MgZn2S3 (space group P3m1), neutral Zn vacancy (site 2 of 2), 24-atom cell by PBEsol+D3(BJ) (remark: doubtful: the moment doesn't fit the electron count, so bands are partly filled on this k-mesh) -> net spin magnetization integrated over the cell 0.527 μ_B, maximum local spin moment 0.065 μ_B
NbS8Sn2Ti (space group P3m1, #156), As_S defect (site 2 of 8), 4.17% As by PBE+D3(BJ) -> unit-cell parameter a 3.523 angstrom, lattice parameter c 22.57 angstrom, mean distance between the dopant and its 3 nearest neighbours 2.580 angstrom, volumetric strain based on volume per atom -0.692 %
Sb2Se2Te (space group R3m), sheet, 1 layer by PBE+D3(BJ) (remark: doubtful) -> VBM depth below vacuum 4.91 eV
P3Ru3Sc2Zr (space group Amm2, #38) by MACE-MPA-0 (machine-learned potential) -> enthalpy of formation -1.15 eV per atom
AlO4Ta (space group C2/m, #12), (100) slab, 5.8 Å film by DFT-PBEsol -> specific surface energy 0.74 J m-2
NaCl-type PY by DFT-PBE -> K0 86 GPa
Ga2AlP3 (space group I-4m2), (100) surface, 7.7 Å film by HSE06@PBE -> electron affinity χ 3.96 eV
AlAs2Ga (space group P3m1, #156), (11-20) slab, 8.0 Å film by PBE+D3 (remark: doubtful: it includes the strain energy of another functional's geometry) -> specific surface energy 0.77 J m-2
Al5As3P2 (space group R3m, #160), (11-20) slab, 8.0 Å film by SevenNet-l3i5 (machine-learned potential) -> specific surface energy 0.74 J m-2
alpha-CsCl (space group Pm-3m), (110) surface, 11.5 Å film by HSE06@PBE -> electron affinity χ 0.79 eV
GeSb2Se2Te2 (space group R-3m, #166), (10-11) slab, 3.5 Å film by DFT-r2SCAN (remark: doubtful) -> electronic DOS in a window of about ±0.2 eV centered on the Fermi energy 0.407 states/eV per atom
Al2O4Zn spinel by HSE06@PBE -> calculated band-gap energy 5.68 eV